Simulation summary

DFT-r2SCAN run on AlMgCaNaSi4O12 (C2) finished: total magnetic moment per atom = 0.00 Bohr magnetons per atom
DFT-r2SCAN run on SnAlAgS4 (I-4) finished: total magnetic moment per atom = 0.00 Bohr magnetons per atom